r²SCAN+rVV10 gives a surface Y atom (bonded to 5 O, and to F of the adsorbate; 1.2 Å below the adsorbate-free surface's top heavy atom) beside reacted hexafluoroacetylacetone (enol) (split into C5HF6O2 (on Y) and H (on O)) on bare bixbyite Y2O3(111) (coverage 0.52 per nm²) (remark: other products may be lower) a shortest bond length Y-O of 2.21 Å, a longest bond length Y-O of 2.25 Å and a bond length Y-F (to the adsorbate) of 2.71 Å.